crystal	space group	case	method	remark	result	experiment
cubic GeTe	Fm-3m	-	DFT-PBE	-	ρ_calc 6.160 g cm⁻³; avg. NN distance r_NN 2.999 Å; unit-cell parameter a 5.999 Å; shortest Ge–X distance (X any atom) 2.999 Å	density = 6.16 g/cm³ (cubic, 298 K), a = 6 Å (cubic rock-salt)
Sc3In2N5	R-3m	-	PET-MAD-S 1.6 (machine-learned potential)	-	V/N 11.8 Å3/atom	-
W3MoSe8	P-6m2	uniaxially strained by +3% along [11-20]	DFT (LDA)	-	hole effective mass m_h* harmonically averaged over directions 0.871 m₀	-
CaNbAsO6	P312	-	DFT-PBE	-	ρ_calc 4.340 g cm⁻³; avg. NN distance r_NN 1.947 Å; unit-cell parameter a 5.149 Å; cell parameter along the c axis 5.065 Å; average Ca-site bond length (6 nearest neighbors) 2.430 Å	-
SnGeSi2O8	Pm	ε_biax = +2% in the (001) plane, all other strains zero	HSE06@PBE	-	theoretical smallest valence-to-conduction band gap at the same k-point 3.668 eV	-
CSi3O8	P3m1	-	DFT-PBEsol	-	ρ_calc 2.041 g cm⁻³; avg. NN distance r_NN 1.502 Å; unit-cell parameter a 5.046 Å; cell parameter along the c axis 8.275 Å; average C-site bond length (4 nearest neighbors) 1.392 Å	-
CuCo2	P-3m1	-	PET-OMat-S (machine-learned potential)	without LO-TO splitting	ω_max(Γ) 284 cm-1	-
Ge2As2Te5	P-3m1	pressure: 1 GPa	GW (G0W0 from PBE)	-	theoretical smallest valence-to-conduction band gap at the same k-point 0.317 eV	-